Computed values

With r²SCAN, we obtain for carbon on the germanium site in monoclinic GeSi7 (#13) (1 in 4) a substitution energy E_sub of 1.14 eV. Calculations on a slab cut parallel to the (110) plane of IrW (about 8 Å thick, with Pt for the outermost Ir) with HSE yield a vacuum work function of 4.62 eV. With rev-vdW-DF2, we obtain for silver on the indium site in tetragonal InPd2Hf (#123) (under +1.6% of biaxial strain in the (001) plane (on the ordered crystal's own axes), 10% Ag) a DOS near EF (about ±0.4 eV) of 0.516 states/eV per atom. Calculations on a neutral oxygen interstitial defect in tetragonal Pd2Nb3 (#139) (25-atom cell) with GGA-PBEsol yield a DOS near EF (about ±0.4 eV) of 0.709 states/eV per atom. With HSE03, we obtain for tetragonal In8Ag(100) (#139) (9.8 Å film) a DOS near EF (about ±0.2 eV) of 0.338 states/eV per atom. Calculations on Fe substituting for Co in FrCoF3 (P63/mmc) (1 in 6) with HISS (remark: doubtful) yield a theoretical largest energy gap near the Fermi level of 3.510 eV. Calculations on the (110) surface of Nb3Rh (Fm-3m) (9.0 Å film) with HISS+SOC yield a DOS near EF (about ±0.2 eV) of 0.610 states/eV per atom. With HISS, we obtain for aluminum on the cobalt site (site 2 of 3) in tetragonal Ni2Co5Fe7 (#123) (20% Al) a DOS near EF (about ±0.4 eV) of 0.192 states/eV per atom, a spin polarisation near the Fermi level of 12.39 %, a net spin magnetization integrated over the cell of 30.82 Bohr magnetons and a largest atomic spin magnetic moment of 3.442 Bohr magnetons. Calculations on rock salt SnAs(110) (4.0 Å film) with DFT-LDA yield a DOS near EF (about ±0.2 eV) of 0.832 states/eV per atom. Calculations on tetragonal Al2RhMo5 (#115) with GGA-PBEsol yield a DOS near EF (about ±0.4 eV) of 0.679 states/eV per atom. With BEEF-vdW, we obtain for sodium on the chromium site in B1 CrN (1 in 16) (remark: not the ground state; doubtful) a net spin magnetization integrated over the cell of 35.3 Bohr magnetons. With HSE, we obtain for a slab cut parallel to the (100) plane of Au5Ni (about 13 Å thick ({100} on the underlying tetragonal axes)) a theoretical energy gap of 0.00 eV. With BLYP, we obtain for VW3Co4Ge4 (Pm) (remark: doubtful: it includes the strain energy of another functional's geometry) an enthalpy of mixing ΔH_mix from the Pnma end members VCoGe and WCoGe of -4.570 meV/atom. Calculations on the (100) surface of CaMnSb2 (P4/nmm) (10.7 Å film) with r²SCAN (remark: not the ground state; doubtful) yield a vacuum work function of 4.12 eV. With GGA-PBEsol, we obtain for silicon on the gallium site in orthorhombic GaNi2Co5 (#38) (1 in 4) a DOS near EF (about ±0.4 eV) of 1.036 states/eV per atom, a spin polarisation near the Fermi level of -51.97 %, a net spin magnetization integrated over the cell of 32.92 Bohr magnetons and a largest atomic spin magnetic moment of 1.696 Bohr magnetons. Experiment gives undoped AlAs (F-43m) a band gap of 2.16 eV (approximate). Calculations on lead on the aluminum site in zinc blende AlAs (1 in 27) with DD-RSH-CAM (remark: doubtful: the k-mesh, or the interpolation on it, may be too coarse) yield a theoretical largest energy gap near the Fermi level of 0.887 eV, a net spin magnetization integrated over the cell of 1 Bohr magnetons and a largest atomic spin magnetic moment of 0.145 Bohr magnetons. With HSE, we obtain for lanthanum on the strontium site (16-fold site) in monoclinic Ag11Sr3 (#12) (1 in 6) a DOS near EF (about ±0.4 eV) of 0.317 states/eV per atom. Calculations on trigonal AlIn2N3 (#156) with HSE yield a theoretical largest energy gap near the Fermi level of 1.395 eV and a theoretical energy of the lowest unoccupied state relative to the highest occupied state of 1.395 eV. Calculations on tetragonal CuHf3(110) (#123) (6.6 Å film) with HSE yield a theoretical energy gap of 0.00 eV. With r2SCAN+rVV10, we obtain for Ni5Ru3 (Amm2) a DOS near EF (about ±0.4 eV) of 1.481 states/eV per atom. Calculations on rhombohedral Pt3Ba(10-10) (#166) (5.2 Å film) with DFT-LDA yield a DOS near EF (about ±0.2 eV) of 0.879 states/eV per atom. Calculations on monoclinic Co3CsO6 (#12) with GGA-PBEsol yield a V/N of 14.0 Å^3/atom. Calculations on orthorhombic Zn2Ca2PbSrS6 (#38) with B3PW91 yield a median energy of optical transitions of 6.817 eV. Calculations on the (100) surface of CaMgCu (P4/nmm) (16.9 Å film) with DFT-LDA yield a DOS near EF (about ±0.2 eV) of 0.702 states/eV per atom.